Simulation summary

| Crystal | Space group | System | Functional | Remark | E_vac − E_CBM [eV] |
|---|---|---|---|---|---|
| HgAgRbTe2(100) surface | C2/m | 20.6 Å film | PBEsol | - | 3.57 |
| strontium trisulfide (SrS3) | - | (100)-oriented film, about 13 Å thick | LDA | - | 4.23 |
| GaRhSe3 | - | 2D slab | HSE12s | - | 4.43 |
| BiSeBr | P63mc | sheet, 3 layers | PBEsol+D3 | doubtful | 5.57 |
| ZrKSe2F(010) surface | P2_1/m | 3.8 Å film | r²SCAN | - | 3.80 |
| RhCs2F4Cl2(100) surface | I4/mmm | 13.8 Å film | r2SCAN+D3(BJ)-ATM | - | 6.34 |
| Rb2LiAlF6 | P-3m1 | (11-20) surface, 5.9 Å film | sX-LDA | - | 1.43 |
| SnGeSSe(100) surface | Pmmn | 8.0 Å film | HSE06 | - | 3.69 |
| PtSn4S5Se5 | Cm | 2D slab, 2 layers | HSE06+D3(BJ) | doubtful | 4.86 |
| AlGa2BAs4(11-20) surface | R3m | 5.8 Å film | LDA | - | 4.58 |
| Mg2SeTe(11-20) surface | R-3m | 10.0 Å film | sX-LDA | - | 4.50 |
| Sr4CaO5 | I4/m | (001) surface, 5.1 Å film | PBEsol | - | 1.17 |